We ran HSE06 on Si on Ga's site next to a vacancy of Ga in zinc-blende GaP in F-43m (charge +1, spin 3/2, about Cs symmetry, nucleus: P with 3 Ga at 2.35 to 2.36 Å, with the most spin) (remark: the ground state is unsure; the isotropic part lacks core polarization) and found that its ³¹P isotropic hyperfine interaction a_iso is 107 MHz and its dipolar ³¹P hyperfine coupling T (A∥ = A_iso + 2T) is 73.9 MHz.